Computed values

| Compound | Case | Functional | Remark | Result |
|---|---|---|---|---|
| reaction of SiCl4 with Si2H6 to form SiH3SiCl3 and SiH3Cl in the gas phase | - | ωB97X-D3(BJ) | - | singlet TS entropy relative to isolated reactants (T = 298 K, p = 1 bar) -159.0 J/(mol K); ZPE contribution to ΔH‡ relative to the separated reactants on the singlet surface 7.1 kJ mol⁻¹ |
| amorphous SiO2 (4.1 OH/nm²) | etch step (*O)3Si(OH) + HF(g) + H2O(g) → (*O)2SiF(OH) + *OH + H2O(g) (HF breaking the Si-O back bond, with H2O as the proton's relay), initial d(Si–O) = 1.59, 1.61, 1.64, 1.65 Å at one Si site, 1.45 nm² supercell | r2SCAN+rVV10 | not checked against measurements; one patch of a glass that a learned potential made; one site of one small amorphous model; the surface is metastable, as it has a lower form | co-adsorption energy of both molecules before reaction (negative if bound) -1.41 eV; energy of the separated products relative to the separated reactants -1.13 eV; overall reaction energy at the most favorable site found, separated reactants to separated products -1.44 eV; E(adsorbed products) − E(separated reactants) -1.92 eV |
| wurtzite Al0.83Sc0.17N with Y on 16.7% of the cation sites | stress-free, one quasi-random Al32Sc8Y8N48 cell, lowest unconstrained path found for polarization reversal in 48 formula units | r²SCAN | not checked against measurements | polarisation switching barrier 42.3 meV per formula unit |
| bond-scission step CH3C(O)2CHC(CH3)O(a) → acac(a) + O(a) on the Ru(10-15) slab | acac: acetylacetonate | r2SCAN+rVV10//rev-vdW-DF2 | the same calculation in rev-vdW-DF2 missed its lab check | barrier height from the adsorbed reactant to the transition state 0.73 eV |
| SiF2(CH3)2* → SiF(CH3)2* + F* on Mo(110) | - | rev-vdW-DF2 | this method missed its lab check | barrier height from the adsorbed reactant to the transition state 0.52 eV; saddle-point energy with respect to the gaseous reactant 0.07 eV |
| transformation of surface-bound Mo(NH2)F4 into surface-bound Mo(HF)(NH)F3 on the Mo/N-terminated (001) facet of β-phase Mo2N | - | harmonic transition-state theory on rev-vdW-DF2 | this method missed its lab check on barriers | log10 of the forward rate coefficient in s⁻¹ at 200 °C -0.9; log10 of the forward rate coefficient in s⁻¹ at 300 °C 1.6; log10 of the forward rate coefficient in s⁻¹ at 400 °C 3.3; log10 of the reverse rate constant in s⁻¹ at 300 °C 9.5 |
| reaction CF3CH2I(g) + e⁻ → CF3CH2(g) + I⁻(g) | parent molecule: 1,1,1-trifluoro-2-iodoethane | CCSD(T)//ωB97X-D3(BJ) | not checked against measurements | reaction threshold energy from thermochemistry at 0 K -0.65 eV |
| diamond-cubic Ge | substitutional O impurity, at the measured lattice, charge -2, Cs symmetry, local vibrational mode: the highest of 2, an asymmetric Ge-O-Ge stretch | GGA-PBEsol | - | vibrational wavenumber in the harmonic approximation using a cell with 64 sites and a single k point 579 1/cm |